Simulation summary

Crystal; System; Method; Remark; Result
amorphous InGaZnO4 with a low mass density of 4.75 g cm⁻³; O atom (bonded to 1 In and 2 Zn at 1.90 to 2.01 Å), defect-free, quenched sample 2; DFT (r2SCAN); "such values missed their lab check; a learned potential made the glass"; "C_Q(¹⁷O) 4.02 MHz; EFG asymmetry parameter η 0.61"
amorphous In-Ga-Zn-O (In:Ga:Zn = 1:1:4); "O atom (bonded to 1 Ga and 3 Zn; 3.28 Å from the defect) at an O vacancy (charge +2; the missing O was bonded to 2 In, 1 Ga and 1 Zn; nearest metals In at 1.9 Å, Zn at 2.0 Å, Ga at 2.4 Å, In at 2.6 Å and Zn at 3.2 Å)"; DFT (r2SCAN); "such values missed their lab check; a learned potential made the glass; the sign means little, as η is near 1"; "C_Q(¹⁷O) 3.40 MHz; EFG asymmetry parameter η 0.94"
am-Ga2O3; "O atom (bonded to 3 Ga; 2.75 Å from the defect) at an O vacancy (charge 0; the missing O was bonded to 4 Ga; nearest metals Ga at 1.5 Å, Ga at 1.8 Å, Ga at 2.3 Å, Ga at 2.3 Å and Ga at 3.4 Å)"; LAK on r2SCAN geometries; "such values missed their lab check; a learned potential made the glass"; C_Q(¹⁷O) 4.08 MHz
amorphous In-Ga-Zn-O (In:Ga:Zn = 4:1:1); "O atom (bonded to 3 In and 1 Ga; 3.14 Å from the defect) at interstitial H (charge -1; as a hydroxyl; nearest metals In at 2.4 Å, In at 2.5 Å, In at 2.8 Å, In at 2.9 Å and In at 2.9 Å)"; HSE06 on r2SCAN geometries; "such values missed their lab check; a learned potential made the glass; it may ionize in a larger cell; metals trap two of the electrons, and in HSE06 such forms are almost never as stable as charge +1; includes a lasting rearrangement of the glass"; C_Q(¹⁷O) 2.88 MHz
amorphous In-Ga-Zn-O (In:Ga:Zn = 1:3:2); "O atom (bonded to 2 Ga and 1 Zn; 2.89 Å from the defect) at an O vacancy holding one H (charge -1; as H on metal; the missing O was bonded to 3 Ga; nearest metals Ga at 1.4 Å, In at 2.1 Å, Zn at 2.4 Å, Ga at 3.3 Å and Ga at 3.4 Å)"; LAK on r2SCAN geometries; "such values missed their lab check; a learned potential made the glass; metals trap two of the electrons, and in HSE06 such forms are almost never as stable as charge +1"; C_Q(¹⁷O) 4.71 MHz
amorphous In-Ga-Zn-O (In:Ga:Zn = 2:1:2); "O atom (bonded to 3 In; to 3 In and 1 Ga without the defect; 2.88 Å from the defect) at an O vacancy holding one H (charge +1; as H on metal; the missing O was bonded to 2 In and 2 Zn; nearest metals In at 2.1 Å, In at 2.3 Å, Zn at 2.5 Å, Zn at 3.1 Å and In at 3.7 Å)"; DFT (r2SCAN); "such values missed their lab check; a learned potential made the glass; the sign means little, as η is near 1"; "C_Q(¹⁷O) 3.44 MHz; EFG asymmetry parameter η 0.94"
amorphous In-Ga-Zn-O (In:Ga:Zn = 5:1:3); "O atom (bonded to 2 In, 1 Ga and 1 Zn; 2.76 Å from the defect) at an O vacancy (charge +2; the missing O was bonded to 2 In and 1 Zn; nearest metals Zn at 2.2 Å, In at 2.3 Å, In at 2.7 Å, Zn at 3.2 Å and In at 3.3 Å)"; LAK on r2SCAN geometries; "such values missed their lab check; a learned potential made the glass"; C_Q(¹⁷O) -1.73 MHz
am-In2O3; "O atom (bonded to 4 In; 3.36 Å from the defect) at interstitial H (charge +1; as a hydroxyl; nearest metals In at 2.5 Å, In at 2.6 Å, In at 2.7 Å, In at 2.8 Å and In at 3.0 Å)"; HSE06 on r2SCAN geometries; "such values missed their lab check; a learned potential made the glass"; C_Q(¹⁷O) -3.80 MHz
gallium zinc oxide (amorphous, 1 Ga per 1 Zn); "O atom (neighbours Ga at 1.82 Å (which has 4 O), Ga at 1.83 Å (4 O), Ga at 2.19 Å (5 O); 2.4 Å from the defect) at interstitial H (charge -1; as H on metal; nearest metals Ga at 1.6 Å, Ga at 2.2 Å, Ga at 3.0 Å, Zn at 3.1 Å and Zn at 3.3 Å)"; HSE06 on r2SCAN geometries; "such values missed their lab check; a learned potential made the glass; usually not the lowest form at this charge"; "C_Q(¹⁷O) 4.97 MHz; EFG asymmetry parameter η 0.86"
amorphous In-Ga-Zn-O (In:Ga:Zn = 4:2:3); "O atom (bonded to 1 Ga and 3 Zn; 2.64 Å from the defect) at an O vacancy holding one H (charge -1; as H on metal; the missing O was bonded to 1 In, 1 Ga and 2 Zn; nearest metals Zn at 1.6 Å, In at 2.0 Å, In at 2.2 Å, Zn at 2.3 Å and Ga at 3.0 Å)"; LAK on r2SCAN geometries; "such values missed their lab check; a learned potential made the glass; it may ionize in a larger cell; metals trap two of the electrons, and in HSE06 such forms are almost never as stable as charge +1"; C_Q(¹⁷O) 3.66 MHz
amorphous In-Ga-Zn-O (In:Ga:Zn = 5:1:6); "O atom (bonded to 2 In and 1 Zn; 2.49 Å from the defect) at an O vacancy holding one H (charge +1; as H on metal; the missing O was bonded to 2 In and 2 Zn; nearest metals Zn at 2.0 Å, In at 2.3 Å, Zn at 2.4 Å, In at 2.5 Å and Zn at 2.9 Å)"; HSE06 on r2SCAN geometries; "such values missed their lab check; a learned potential made the glass"; C_Q(¹⁷O) 4.65 MHz
amorphous In-Ga-Zn-O (In:Ga:Zn = 3:1:2); O atom (bonded to 2 In, 1 Ga and 1 Zn at 1.81 to 2.32 Å), defect-free, quenched sample 7; HSE06 on r2SCAN geometries; "such values missed their lab check; a learned potential made the glass"; C_Q(¹⁷O) -3.52 MHz
amorphous Ga-Zn oxide (Ga:Zn = 2:1); "O atom (bonded to 3 Zn; 2.79 Å from the defect) at an O vacancy (charge 0; the missing O was bonded to 1 Ga and 2 Zn; nearest metals Zn at 1.3 Å, Ga at 1.8 Å, Zn at 2.8 Å, Ga at 3.0 Å and Zn at 3.1 Å)"; DFT (r2SCAN); "such values missed their lab check; a learned potential made the glass; includes a lasting rearrangement of the glass"; "C_Q(¹⁷O) 4.46 MHz; EFG asymmetry parameter η 0.84"
amorphous In-Ga-Zn-O (In:Ga:Zn = 1:1:2); O atom (bonded to 1 In, 1 Ga and 1 Zn at 1.83 to 2.12 Å), defect-free, quenched sample 5; HSE06 on r2SCAN geometries; "such values missed their lab check; a learned potential made the glass"; C_Q(¹⁷O) 5.86 MHz
indium gallium oxide (amorphous, 1 In per 1 Ga); "O atom (bonded to 3 Ga; 3.23 Å from the defect) at an O vacancy holding one H (charge +1; as H on metal; the missing O was bonded to 2 In and 2 Ga; nearest metals In at 2.2 Å, Ga at 2.4 Å, Ga at 2.4 Å, In at 2.8 Å and Ga at 3.4 Å)"; LAK on r2SCAN geometries; "such values missed their lab check; a learned potential made the glass"; C_Q(¹⁷O) 4.86 MHz
amorphous In-Ga-Zn oxide (In:Ga:Zn = 2:2:1); O atom (bonded to 2 In and 2 Ga at 1.95 to 2.29 Å), defect-free, quenched sample 7; HSE06 on r2SCAN geometries; "such values missed their lab check; a learned potential made the glass"; C_Q(¹⁷O) 3.83 MHz
amorphous In-Ga-Zn-O (In:Ga:Zn = 2:1:1); "O atom (bonded to 2 In, 1 Ga and 1 Zn; 2.49 Å from the defect) at interstitial H (charge -1; as a hydroxyl; nearest metals Ga at 2.4 Å, Zn at 2.6 Å, Ga at 2.6 Å, Ga at 2.6 Å and In at 2.9 Å)"; DFT (r2SCAN); "such values missed their lab check; a learned potential made the glass; the structure isn't a minimum in HSE06; metals trap two of the electrons, and in HSE06 such forms are almost never as stable as charge +1; includes a lasting rearrangement of the glass"; "C_Q(¹⁷O) -2.95 MHz; EFG asymmetry parameter η 0.08"
amorphous In-Ga-Zn-O (In:Ga:Zn = 1:2:1); O atom (bonded to 2 In and 1 Ga at 1.82 to 2.10 Å), defect-free, quenched sample 2; HSE06 on r2SCAN geometries; "such values missed their lab check; a learned potential made the glass"; C_Q(¹⁷O) 5.66 MHz
amorphous In-Ga-Zn-O (In:Ga:Zn = 2:3:1); "O atom (bonded to 2 In and 1 Ga; 3.20 Å from the defect) at an O vacancy holding one H (charge +1; as H on metal; the missing O was bonded to 1 In and 2 Ga; nearest metals Ga at 2.0 Å, In at 2.0 Å, Ga at 2.4 Å, Ga at 3.5 Å and Zn at 3.5 Å)"; LAK on r2SCAN geometries; "such values missed their lab check; a learned potential made the glass"; C_Q(¹⁷O) 4.69 MHz
gallium zinc oxide (amorphous, 5 Ga per 1 Zn); "O atom (bonded to 3 Ga; 3.01 Å from the defect) at interstitial H (charge -1; as a hydroxyl; nearest metals Ga at 2.4 Å, Ga at 2.4 Å, Zn at 2.9 Å, Ga at 2.9 Å and Ga at 3.3 Å)"; DFT (r2SCAN); "such values missed their lab check; a learned potential made the glass; metals trap two of the electrons, and in HSE06 such forms are almost never as stable as charge +1"; "C_Q(¹⁷O) -5.62 MHz; EFG asymmetry parameter η 0.72"
indium zinc oxide (amorphous, 1 In per 1 Zn); "O atom (bonded to 3 In and 1 Zn; 3.65 Å from the defect) at an O vacancy (charge +2; the missing O was bonded to 4 In; nearest metals In at 2.1 Å, In at 2.3 Å, In at 2.6 Å, In at 2.7 Å and Zn at 3.0 Å)"; LAK on r2SCAN geometries; "such values missed their lab check; a learned potential made the glass; includes a lasting rearrangement of the glass; the sign means little, as η is near 1"; C_Q(¹⁷O) 2.24 MHz
amorphous In-Ga-Zn-O (In:Ga:Zn = 2:1:3); "O atom (bonded to 4 In; 3.81 Å from the defect) at interstitial H (charge +1; as a hydroxyl; nearest metals Zn at 2.3 Å, In at 2.3 Å, Zn at 2.4 Å, Ga at 2.7 Å and Zn at 3.0 Å)"; HSE06 on r2SCAN geometries; "such values missed their lab check; a learned potential made the glass; the sign means little, as η is near 1"; C_Q(¹⁷O) 1.49 MHz
indium gallium oxide (amorphous, 3 In per 1 Ga); O atom (bonded to 3 In at 2.04 to 2.12 Å), defect-free, quenched sample 3; r2SCAN with semicore states; "such values missed their lab check; a learned potential made the glass"; C_Q(¹⁷O) 4.20 MHz
amorphous In-Ga-Zn-O (In:Ga:Zn = 3:2:1); "O atom (bonded to 1 In, 1 Ga and 1 Zn; to 2 In, 1 Ga and 1 Zn without the defect; 3.60 Å from the defect) at interstitial H (charge -1; as a hydroxyl; nearest metals Zn at 2.6 Å, Ga at 2.6 Å, In at 2.8 Å, Ga at 2.9 Å and Zn at 3.3 Å)"; DFT (r2SCAN); "such values missed their lab check; a learned potential made the glass; metals trap two of the electrons, and in HSE06 such forms are almost never as stable as charge +1; includes a lasting rearrangement of the glass"; "C_Q(¹⁷O) 4.94 MHz; EFG asymmetry parameter η 0.36"